Computed values

compound, case, functional, remark, "passivation energy E_pass with N₂ and O₂ molecules as atom reservoirs, negative for exothermic, at mid-gap EF of amorphous InGaZnO₄ [eV]"
"V_O with 2 N substituting for 2 adjacent O, near the amorphous Al₂O₃/amorphous InGaZnO₄ interface", "0.6 Å deep in a-Al₂O₃, measured from interface 1", r²SCAN, one site in one model; a lower structure may be missing; involves a charge at which two N have bonded as N2 or its anion; includes a wider rearrangement of the stack; an unsure charge correction; not checked against measurements, 5.22